OFR2 gives Ge substituting for Si (10-fold site) in Y5Si3 [Fmmm] (1 in 12) (remark: doubtful: it includes the strain energy of another functional's geometry) a substitution energy E_sub of -0.39 eV.

DFT (r2SCAN) gives the (010) face of BiIn₂GaS₆ [P2₁/m, no. 11] (thickness t = 7.6 Å) a computed minimum direct energy gap of 2.372 eV.

r²SCAN+SOC predicts that a neutral zirconium monovacancy (V_Zr) (next to 5 Ge, 5 Ti and 5 Zr) in Zr₅Ti₅Ge₆ [Amm2, no. 38] (supercell of 32 atoms) has a density of states within about 0.4 eV of the Fermi energy of 0.611 states/eV per atom.

vdW-DF2 predicts that the (001) face of CdGa₂GeO₆ [C2/c, no. 15] (thickness t = 7.9 Å) has an ionization energy of 7.11 eV.

r²SCAN+rVV10 predicts that substitutional phosphorus on the silicon site (P_Si) (site 4 of 10) in SnGe₂Si₅ [P3m1, no. 156] (1 out of 30) has a substitution energy E_sub of 0.39 eV.

DFT-PBEsol gives Th₂Tl₂Au₂Se₅S [Amm2, no. 38] an electron effective mass of 0.34 m₀.

DFT-PBEsol gives the (110) face of PdSn [Pnma, no. 62] (thickness t = 8.3 Å) a density of states within about 0.2 eV of the Fermi energy of 0.458 states/eV per atom.

WC predicts that Ag₂CuZn₃ [Cmmm, no. 65] has a computed band gap of 0.00 eV.

DFT (r2SCAN) gives a neutral zinc monovacancy (V_Zn) in Cu₂ZnSnO₄ [C2/m, no. 12] (32-atom cell, chemical potentials of the pure elements) (remark: doubtful) a formation energy E_f of 3.72 eV.

DFT (LDA) predicts that the (100) face of Ga₅P₂As₂Sb [C2, no. 5] (thickness t = 17.9 Å) (remark: doubtful: it includes the strain energy of another functional's geometry) has a specific surface energy of 1.10 J m⁻².

DFT (LDA) predicts that the (100) face of LaAgCuGe₂ [I4̄m2, no. 119] (thickness t = 8.5 Å) has a density of states within about 0.2 eV of the Fermi energy of 0.540 states/eV per atom.

PET-OMAD-S (machine-learned potential) gives substitutional beryllium on the magnesium site (Be_Mg) in MgGeAs₂ [I4̄2d, no. 122] (1 out of 10) a substitution energy E_sub of 0.71 eV.

DFT (r2SCAN) gives YPt₃P [I4mm, no. 107] a mean atomic volume of 17.3 Å^3/atom.

DFT (r2SCAN) predicts that a neutral As interstitial in SrRhAs [P63/mmc] (24-atom cell, from the pure elements) has a formation energy E_f of 0.35 eV.

r²SCAN+rVV10 predicts that the (11-20) surface of Ta2NbVN4 [P-6m2] (5.8 Å film) has a workfunction of 4.31 eV.

LDA (VWN) predicts that K₅LiSb₂ [R3̄m, no. 166] has a computed band gap of 0.53 eV.